Simulation summary

hexagonal Co(0001) deposited on rhombohedral AlF$_{3}$(0001), lattice match 2 by r²SCAN+rVV10 (remark: this method failed a lab check: work of separation) -> interfacial work of separation 0.525 J m-2
P-3m1 MgCl2(0001) on Fm-3m SrF2(111) by r²SCAN+rVV10 -> interfacial work of separation 0.183 J m-2, shortest distance across the interface 3.07 angstrom, interfacial dipole energy -0.175 eV
cubic SrF$_{2}$(111) deposited on rhombohedral RbHoSe$_{2}$(0001) by r²SCAN+rVV10 -> interfacial work of separation 0.238 J m-2, shortest distance across the interface 3.01 angstrom, interfacial dipole energy 0.874 eV
face-centered cubic Ag(110) deposited on full-Heusler Co$_{2}$FeAl(110) by r²SCAN+rVV10 -> interfacial work of separation 2.68 J m-2, shortest distance across the interface 2.61 angstrom, contact potential difference Φ(Ag) − Φ(Co$_{2}$FeAl) -0.606 eV
F-43m ZnTe(110) on Pbcn MgTe2O5(110), fit 2 by r²SCAN+rVV10 -> interfacial work of separation 0.468 J m-2, shortest distance across the interface 2.09 angstrom, interfacial dipole energy 0.497 eV
P63/mmc Nb4AlC3(0001) on P-6m2 ZrTe(10-10) by r²SCAN+rVV10 -> interfacial work of separation 2.28 J m-2, shortest distance across the interface 2.79 angstrom, contact potential difference Φ(Nb$_{4}$AlC$_{3}$) − Φ(ZrTe) -0.0414 eV
orthorhombic Nb$_{3}$B$_{4}$(001) deposited on rhombohedral NiS(11$\bar{2}$0) by r²SCAN+rVV10 -> interfacial work of separation 3.40 J m-2, shortest distance across the interface 2.25 angstrom, contact potential difference Φ(Nb$_{3}$B$_{4}$) − Φ(NiS) -1.54 eV
cubic ScAl$_{3}$(100) deposited on monoclinic HfO$_{2}$(111) by r²SCAN+rVV10 (remark: this method failed a lab check: work of separation) -> interfacial work of separation 1.40 J m-2